Simulation summary

formula	space group	functional	remark	formation energy [eV/atom]
Cl6NiSr	No. 166	DFT-HSE06	doubtful: it relaxed to a cell whose proportions differ from the given one's by over 8%	-1.2
HfN2V	No. 59	OFR2	not the ground state; doubtful: it includes the strain energy of another functional's geometry	-1.6
CrCoPd2	P4/mmm	DFT-HSE06	doubtful: it relaxed to a cell whose proportions differ from the given one's by over 8%	-0.2
Hg4MgSe5	No. 82	r²SCAN+D4	doubtful: it includes the strain energy of another functional's geometry	-0.5
Au3Bi2CsK2	No. 166	SevenNet-l3i5 (machine-learned potential)	-	-0.4
AlGaPoS4	No. 82	optB88-vdW	-	-0.9
HfW4VN6	P3m1	DFT-HSE06	not the ground state; doubtful: it includes the strain energy of another functional's geometry	-0.2
SrV2PdSe8	P-3	DFT-PBEsol	-	-0.6
AgO2Rb	No. 63	DFT-PBEsol	-	-0.7
Se2TeZn3	No. 156	DFT-HSE06	-	-0.8
CdHg2Se4Te2Zn3	No. 8	DFT-r2SCAN	-	-0.5
CaI6In2Mg	No. 6	DFT (LDA)	doubtful: it includes the strain energy of another functional's geometry	-1.2
Nb3B2	P4/mbm	MACE-MPA-0 (machine-learned potential)	-	-0.7
C4V3Zr	No. 47	DFT-HSE06	-	-0.5
Mo3PtTa4	No. 47	DFT-HSE06	-	-0.4
K2SSb2SeTe2	No. 1	DFT-PBEsol	-	-0.6